Computed values

Formula & Symmetry & Case & Theory & Remark & Result \\
\hline
pyrochlore O7Sc2Si2 & Fd-3m & cadmium atom occupying a scandium lattice site (CdSc), 1 in 8 & PET-OMat-S (machine-learned potential) & - & substitutional energy 7.01 eV \\
hexagonal MoN2Zn & P6_3mc & neutral zinc on the molybdenum site (ZnMo), 32-atom cell, from the pure elements & LDA & doubtful: it includes the strain energy of another functional's geometry & energy of formation 5.81 eV \\
orthorhombic AgCNO & Cmcm & neutral vacancy on the nitrogen sublattice (VN), 32-atom cell & r2SCAN+D3(BJ) & - & net spin magnetic moment per cell 1 μ_B; largest local magnetic moment (spin contribution) 0.143 μ_B \\
monoclinic CdGa4O7 & C2/c & - & HSE06 & - & calculated maximum gap around the Fermi energy 3.785 eV; calculated HOMO-LUMO gap 3.785 eV \\